Task: estimate the r²SCAN+rVV10 result for dysprosium- and tantalum-doped TiO<sub>2</sub> anatase (1 Dy and 1 Ta in place of titanium in 8 formula units) (relaxed to zero stress, lowest-energy configuration sampled, SG P1, axes as in ideal anatase, a ≤ b) (remark: not checked against measurements; functionals disagree on whether it's polar; includes local shifts around the defects).
Answer: mean Ti polar displacement ⟨u<sub>a</sub>⟩ 0.005 angstrom, average Ti polar off-centering along b 0.016 angstrom and average polar shift of Ti in the c direction 0.059 angstrom

Task: estimate the DFT (LDA) result for Ge-substituted rutile TiO<sub>2</sub> (1 Ge_Ti per 8-f.u. cell) (P1 phase, epitaxially strained in the (101) plane to match MoO<sub>2</sub>, axes of the ideal rutile parent cell) (remark: not checked against measurements; undoped rutile TiO2 comes out much too soft; includes local shifts around the defects).
Answer: mean Ti polar displacement ⟨u<sub>a</sub>⟩ 0.017 angstrom, average Ti polar off-centering along b 0.024 angstrom and average polar shift of Ti in the c direction 0.001 angstrom

Task: estimate the DFT (LDA) result for anatase-phase TiO<sub>2</sub> with 1 Ti replaced by Al and 1 O replaced by Cl in a cell of 8 formula units (relaxed to zero stress, lowest-energy configuration sampled, SG P1, axes as in ideal anatase, a ≤ b) (remark: not checked against measurements; includes local shifts around the defects).
Answer: mean Ti polar displacement ⟨u<sub>a</sub>⟩ 0.046 angstrom, average Ti polar off-centering along b 0.015 angstrom and average polar shift of Ti in the c direction 0.045 angstrom

Task: estimate the DFT (LDA) result for CaTiO<sub>3</sub> perovskite ((111) film clamped to the lattice of SrRuO3, space group Pc, pseudocubic axes a ≤ b ≤ c) (remark: not checked against measurements).
Answer: mean Ti polar displacement ⟨u<sub>a</sub>⟩ 0.027 angstrom, average Ti polar off-centering along b 0.027 angstrom and average polar shift of Ti in the c direction 0.067 angstrom

Q: What does DFT (LDA) give for TiO<sub>2</sub>:Sc,F (rutile, 1 Sc_Ti + 1 F_O in 16 f.u.) (space group Cm, lowest-energy configuration sampled, fully relaxed at zero pressure, a ≤ b in the parent rutile frame) (remark: not checked against measurements; functionals disagree on how polar it is; undoped rutile TiO2 comes out much too soft; includes local shifts around the defects)?
A: The mean Ti polar displacement ⟨u<sub>a</sub>⟩ is 0.007 angstrom, the average Ti polar off-centering along b is 0.007 angstrom and the average polar shift of Ti in the c direction is 0.015 angstrom.

Q: What does DFT-PBEsol give for rutile TiO2 with 1 Y for Ti and 1 Ta for Ti in 8 formula units (lowest arrangement found, stress-free, space group Cm, the ideal rutile cell's axes a ≤ b) (remark: not checked against measurements; undoped rutile TiO2 comes out much too soft; includes local shifts around the defects)?
A: The mean Ti polar displacement ⟨u<sub>a</sub>⟩ is 0.038 angstrom, the average Ti polar off-centering along b is 0.038 angstrom and the average polar shift of Ti in the c direction is 0.013 angstrom.

Task: estimate the DFT-PBEsol result for the rutile phase of TiO<sub>2</sub> ((101) film at +3% biaxial strain, space group P1, the ideal rutile cell's axes) (remark: not checked against measurements; undoped rutile TiO2 comes out much too soft).
Answer: mean Ti polar displacement ⟨u<sub>a</sub>⟩ 0.002 angstrom, average Ti polar off-centering along b 0.001 angstrom, average polar shift of Ti in the c direction 0.001 angstrom and polarization P from ionic displacements and formal charges 0.5 μC/cm2

Q: What does r²SCAN+rVV10 give for Ba-site-substituted BaTiO<sub>3</sub> in the perovskite structure (1 Ca per 8 f.u.) (relaxed to zero stress, R3m symmetry, referred to the pseudocubic cell with a ≤ b ≤ c) (remark: not checked against measurements; functionals give different space groups; includes local shifts around the defects)?
A: The mean Ti polar displacement ⟨u<sub>a</sub>⟩ is 0.103 angstrom, the average Ti polar off-centering along b is 0.103 angstrom and the average polar shift of Ti in the c direction is 0.103 angstrom.

Q: What does DFT (LDA) give for Si-substituted rutile TiO<sub>2</sub> (2 Si_Ti per 8-f.u. cell) (one SQS supercell relaxed to zero stress, Cm symmetry, parent rutile axes, a ≤ b) (remark: not checked against measurements; its symmetry isn't settled; undoped rutile TiO2 comes out much too soft; includes local shifts around the defects)?
A: The mean Ti polar displacement ⟨u<sub>a</sub>⟩ is 0.009 angstrom, the average Ti polar off-centering along b is 0.009 angstrom and the average polar shift of Ti in the c direction is 0.008 angstrom.

Q: What does DFT-PBEsol give for La/N co-doped CaTiO<sub>3</sub> perovskite (1 La replacing Ca and 1 N replacing O per 8 f.u.) (stress-free P1 cell, most stable ordering found, pseudocubic frame with a ≤ b ≤ c) (remark: not checked against measurements; functionals disagree on how polar it is; includes local shifts around the defects)?
A: The mean Ti polar displacement ⟨u<sub>a</sub>⟩ is 0.016 angstrom, the average Ti polar off-centering along b is 0.039 angstrom and the average polar shift of Ti in the c direction is 0.015 angstrom.

Task: estimate the DFT-PBEsol result for the rutile phase of TiO<sub>2</sub> ((110) film strained 50% of the way to the lattice of SnO2, space group Ima2, the ideal rutile cell's axes a ≤ b) (remark: not checked against measurements; its symmetry isn't settled; undoped rutile TiO2 comes out much too soft).
Answer: mean Ti polar displacement ⟨u<sub>a</sub>⟩ 0.000 angstrom, average Ti polar off-centering along b 0.000 angstrom and average polar shift of Ti in the c direction 0.203 angstrom

Task: estimate the r²SCAN+rVV10 result for an anatase cell of 12 TiO<sub>2</sub> units in which calcium replaces 1 of the titanium atoms and 1 oxygen atom is missing (configuration: lowest energy found, stress: zero, space group: Cm, axes: ideal anatase with a ≤ b) (remark: not checked against measurements; includes local shifts around the defects).
Answer: mean Ti polar displacement ⟨u<sub>a</sub>⟩ 0.011 angstrom, average Ti polar off-centering along b 0.000 angstrom, average polar shift of Ti in the c direction 0.009 angstrom and polarization P from ionic displacements and formal charges 1.8 μC/cm2

Task: estimate the DFT-PBEsol result for rutile-type TiO<sub>2</sub> with 1 substitutional Mg on the Ti sublattice and 1 vacancy on the O sublattice per 8-formula-unit cell (fully strained (110) epilayer on MoO<sub>2</sub>, lowest-energy configuration sampled, SG P1, axes as in ideal rutile, a ≤ b) (remark: not checked against measurements; for one orientation of the dopants; undoped rutile TiO2 comes out much too soft; includes local shifts around the defects).
Answer: mean Ti polar displacement ⟨u<sub>a</sub>⟩ 0.019 angstrom, average Ti polar off-centering along b 0.023 angstrom and average polar shift of Ti in the c direction 0.075 angstrom

Q: What does DFT (LDA) give for Ti-site-substituted SrTiO<sub>3</sub> in the perovskite structure (5 Zr per 8 f.u.) (one SQS realization, zero-stress geometry, s.g. P1, a ≤ b ≤ c in pseudocubic notation) (remark: not checked against measurements; omits the quantum motion that keeps real SrTiO3 non-polar; includes local shifts around the defects)?
A: The mean Ti polar displacement ⟨u<sub>a</sub>⟩ is 0.079 angstrom, the average Ti polar off-centering along b is 0.074 angstrom and the average polar shift of Ti in the c direction is 0.003 angstrom.

Q: What does r²SCAN+rVV10 give for an anatase cell of 8 TiO<sub>2</sub> units in which magnesium replaces 1 of the titanium atoms and 1 oxygen atom is missing (configuration: lowest energy found, stress: zero, space group: Cm, axes: ideal anatase with a ≤ b) (remark: not checked against measurements; the anatase cell is probably only metastable; an anion lies between two sites, so this means little; includes local shifts around the defects)?
A: The mean Ti polar displacement ⟨u<sub>a</sub>⟩ is 0.000 angstrom, the average Ti polar off-centering along b is 0.019 angstrom and the average polar shift of Ti in the c direction is 0.003 angstrom.

Task: estimate the r²SCAN+rVV10 result for rutile TiO2 with 2 Sc for Ti and 1 O vacancy in 8 formula units (lowest arrangement found, (001) film at -2% biaxial strain, space group Imm2, the ideal rutile cell's axes a ≤ b) (remark: not checked against measurements; undoped rutile TiO2 comes out much too soft; includes local shifts around the defects).
Answer: mean Ti polar displacement ⟨u<sub>a</sub>⟩ 0.049 angstrom, average Ti polar off-centering along b 0.049 angstrom, average polar shift of Ti in the c direction 0.000 angstrom and polarization P from ionic displacements and formal charges 7.3 μC/cm2

Task: estimate the DFT-PBEsol result for Ti-site-substituted SrTiO<sub>3</sub> in the perovskite structure (2 Hf per 8 f.u.) (1 SQS, stress = 0, SG Cc, pseudocubic a ≤ b ≤ c) (remark: not checked against measurements; functionals give different space groups; omits the quantum motion that keeps real SrTiO3 non-polar; includes local shifts around the defects).
Answer: mean Ti polar displacement ⟨u<sub>a</sub>⟩ 0.033 angstrom, average Ti polar off-centering along b 0.033 angstrom and average polar shift of Ti in the c direction 0.124 angstrom

Task: estimate the DFT (LDA) result for Ti-site-substituted SrTiO<sub>3</sub> in the perovskite structure (1 Zr per 4 f.u.) ((111) film clamped to the lattice of SrRuO3, space group P1, pseudocubic axes a ≤ b ≤ c) (remark: not checked against measurements; for one orientation of the dopants; omits the quantum motion that keeps real SrTiO3 non-polar; includes local shifts around the defects).
Answer: mean Ti polar displacement ⟨u<sub>a</sub>⟩ 0.007 angstrom, average Ti polar off-centering along b 0.015 angstrom and average polar shift of Ti in the c direction 0.062 angstrom

Task: estimate the DFT (LDA) result for perovskite SrTiO3 with 3 Y for Sr and 3 Al for Ti in 8 formula units (one quasi-random cell, stress-free, space group P1, pseudocubic axes a ≤ b ≤ c) (remark: not checked against measurements; omits the quantum motion that keeps real SrTiO3 non-polar; includes local shifts around the defects).
Answer: mean Ti polar displacement ⟨u<sub>a</sub>⟩ 0.002 angstrom, average Ti polar off-centering along b 0.019 angstrom and average polar shift of Ti in the c direction 0.023 angstrom

Q: What does DFT (LDA) give for strontium- and tantalum-doped TiO<sub>2</sub> anatase (1 Sr and 2 Ta in place of titanium in 8 formula units) (relaxed to zero stress, lowest-energy configuration sampled, SG P1, axes as in ideal anatase, a ≤ b) (remark: not checked against measurements; includes local shifts around the defects)?
A: The mean Ti polar displacement ⟨u<sub>a</sub>⟩ is 0.003 angstrom, the average Ti polar off-centering along b is 0.005 angstrom and the average polar shift of Ti in the c direction is 0.090 angstrom.

Task: estimate the DFT-PBEsol result for (Y, H) co-doped anatase TiO<sub>2</sub> (1 Y_Ti + 1 H_i in 8 f.u.) (relaxed to zero stress, lowest-energy configuration sampled, SG P1, axes as in ideal anatase, a ≤ b) (remark: not checked against measurements; includes local shifts around the defects).
Answer: mean Ti polar displacement ⟨u<sub>a</sub>⟩ 0.012 angstrom, average Ti polar off-centering along b 0.042 angstrom and average polar shift of Ti in the c direction 0.039 angstrom

Q: What does r²SCAN+rVV10 give for the rutile phase of TiO<sub>2</sub> ((100) film strained 50% of the way to the lattice of IrO2, space group Pnn2, the ideal rutile cell's axes) (remark: not checked against measurements; functionals give different space groups; undoped rutile TiO2 comes out much too soft)?
A: The mean Ti polar displacement ⟨u<sub>a</sub>⟩ is 0.000 angstrom, the average Ti polar off-centering along b is 0.000 angstrom and the average polar shift of Ti in the c direction is 0.113 angstrom.

Q: What does r²SCAN+rVV10 give for a (001) superlattice of anatase TiO2 and HfO2 (3 and 1 cation planes in turn, stress-free, space group C2, the ideal anatase cell's axes a ≤ b) (remark: not checked against measurements; functionals disagree on whether it's polar; its symmetry isn't settled)?
A: The mean Ti polar displacement ⟨u<sub>a</sub>⟩ is 0.016 angstrom, the average Ti polar off-centering along b is 0.016 angstrom and the average polar shift of Ti in the c direction is 0.000 angstrom.

Q: What does DFT (LDA) give for SrTiO<sub>3</sub> perovskite ((001) film clamped to the lattice of SrNbO3, space group Ima2, pseudocubic axes a ≤ b) (remark: not checked against measurements; omits the quantum motion that keeps real SrTiO3 non-polar)?
A: The mean Ti polar displacement ⟨u<sub>a</sub>⟩ is 0.138 angstrom, the average Ti polar off-centering along b is 0.138 angstrom and the average polar shift of Ti in the c direction is 0.000 angstrom.